Computed values

Within ωB97X-D3(BJ), gaseous AlMe(iBu)⁻ (singlet, anion of: isobutyl(methyl)aluminium) is found to have a zero-point energy of 4.201 eV.
gaseous SnH2(OH)2 (name: dihydridodihydroxotin) was studied in ωB97X-D3(BJ), where its zero-point energy equals 1.102 eV, its lowest vibrational frequency in the harmonic approximation equals 169 cm⁻¹ and its harmonic wavenumber of the highest-frequency mode equals 3902 cm⁻¹.
gaseous Zr(MeCp)Me(OMe)⁺ (singlet, cation of: methoxo(methyl)(methylcyclopentadienyl)zirconium) was studied in ωB97X-D3(BJ), where its zero-point energy equals 5.173 eV.
Within ωB97X-D3(BJ), gaseous GeBr2I2⁻ (doublet, anion of: dibromodiiodogermane) is found to have a zero-point energy of 0.071 eV, a lowest vibrational frequency in the harmonic approximation of 26 cm⁻¹ and a harmonic wavenumber of the highest-frequency mode of 272 cm⁻¹.
gaseous GaCpMe⁻ (singlet, rearranged, anion of: (cyclopentadienyl)(methyl)gallium) was studied in ωB97X-D3(BJ), where its zero-point energy equals 3.156 eV.
gaseous SnBrI⁺ (doublet, cation of: bromoiodotin) was studied in ωB97X-D3(BJ), where its zero-point energy equals 0.034 eV.
Within ωB97X-D3(BJ), gaseous SnCl2(NH3) (name: amminedichlorotin) is found to have a zero-point energy of 1.100 eV, a lowest vibrational frequency in the harmonic approximation of 20 cm⁻¹ and a harmonic wavenumber of the highest-frequency mode of 3625 cm⁻¹.
gaseous SiCl(NMe2)3⁺ (doublet, cation of: chlorotris(dimethylamino)silane) was studied in ωB97X-D3(BJ), where its zero-point energy equals 6.860 eV.